First-principles data

Within DFT (r2SCAN), Na2MgTiS4 (I-42m) is found to have a lowest optical phonon at the zone centre (negative if imaginary) of 72.06 cm⁻¹.